First-principles data

[hybrid DFT (HSE06)] triclinic Nb1 O4 Sb1 (P-1): theoretical direct band gap = 3.47 eV, theoretical electronic band gap Eg with SOC included = 3.45 eV; vs expt.: Nb1 O4 Sb1 (Pna21): band gap = 3.12 eV (powder)
[hybrid DFT (HSE06)] (As3S4)(AsF6) (Pbcm): theoretical direct band gap = 3.36 eV, theoretical electronic band gap Eg with SOC included = 3.19 eV
[hybrid DFT (HSE06)] tetragonal Ba1 S1 Te2 (P-42_1m): theoretical direct band gap = 1.16 eV, theoretical electronic band gap Eg with SOC included = 0.90 eV
[hybrid DFT (HSE06)] orthorhombic O7 Sc3 Ta1 (Cmcm): theoretical direct band gap = 5.14 eV, theoretical electronic band gap Eg with SOC included = 5.06 eV, theoretical density = 5.66 g/cm3, signed distance to the hull of all other phases (positive above) = 161 meV atom⁻¹
[hybrid DFT (HSE06)] orthorhombic Al5 B1 O9 (Cmc2_1): theoretical direct band gap = 6.83 eV
[hybrid DFT (HSE06)] tetragonal O6 Rh2 U1 (P4_2/mnm): theoretical direct band gap = 2.19 eV, theoretical electronic band gap Eg with SOC included = 1.95 eV
[hybrid DFT (HSE06)] rhombohedral ordered Cd0.8Zn0.2Se (R3m): theoretical direct band gap = 1.57 eV
[hybrid DFT (HSE06)] trigonal In1 S3 Si1 (P-31m): theoretical direct band gap = 2.92 eV